{"compound": "Pb2ClF5", "space_group": "I4mm, No. 107", "method": "DFT-HSE06", "remark": "doubtful: the cell and its end members may not have kept one structure", "formation energy referenced to the Fm-3m phases of PbF3 and PbCl3 [meV per atom]": -3.215}
{"compound": "PbCl2F", "space_group": "I4/mmm, No. 139", "method": "DFT-HSE06", "remark": "doubtful: the cell and its end members may not have kept one structure", "formation energy referenced to the Fm-3m phases of PbF3 and PbCl3 [meV per atom]": -9.176}
{"compound": "Pb2Cl5F", "space_group": "I4mm, No. 107", "method": "DFT-r2SCAN", "remark": "doubtful: the cell and its end members may not have kept one structure", "formation energy referenced to the Fm-3m phases of PbF3 and PbCl3 [meV per atom]": -11.07}